Simulation summary

K1 Nd1 Se2 (R-3m, No. 166)
functional: HISS
volume: 31 Å³ per atom

Bi1 Li1 Te2 (R-3m, No. 166)
functional: PET-OMAD-S (machine-learned potential)
volume: 28 Å³ per atom